DFT results

## AuIn2Ag (space group Cmmm, no. 65)
revPBE results
density of states N(E) averaged over approximately EF ± 0.2 eV: 0.282 states/eV per atom
mean carrier speed at the Fermi energy: 10.50 10⁵ m/s

## AgK5Te3 (space group P-62m, no. 189)
SevenNet-l3i5 (machine-learned potential) results
V/N: 46.0 Å³ per atom

## Li4OI2, sheet, +0.75% biaxial strain in its plane
HSE06 hybrid DFT results
electron affinity (EA): 1.29 eV

## B20 RuGe, (001) in-plane biaxial strain of +1.5%, no out-of-plane cell relaxation
MACE-MPA-0+D3(BJ) (machine-learned potential) results
remark: without LO-TO splitting
ω_max(Γ): 281 cm-1

## Ba4HfZrTi2O12 (space group Amm2)
DFT (PBE) results
ΔEf: -3.20 eV/atom

## MoCrTaC3 (space group P3m1, no. 156), (0001) plane strained biaxially by +1%
MACE-MPA-0 (machine-learned potential) results
V/N: 10.2 Å³ per atom

## Ga3Se2S, two-dimensional (2D) nanosheet, under an in-plane biaxial strain of -1.5%
PET-OMat-S+D3(BJ) (machine-learned potential) results
energy relative to the unstrained structure: 4.187 meV per atom
average in-plane stress σ2D (+ tensile, − compressive): -1.545 N/m

## Al2Ga (space group I4/mmm, no. 139), +1.6% [100] uniaxial strain, lateral dimensions fixed
AM05 results
remark: doubtful: the k-mesh, or the interpolation on it, may be too coarse
density of states N(E) averaged over approximately EF ± 0.2 eV: 0.361 states/eV per atom
mean carrier speed at the Fermi energy: 13.13 10⁵ m/s